Task: estimate the rSCAN result for the (10-11) facet of trigonal tellurium (d_slab = 12.6 Å) (remark: doubtful: it includes the strain energy of another functional's geometry).
Answer: E_surf 0.3 J m⁻²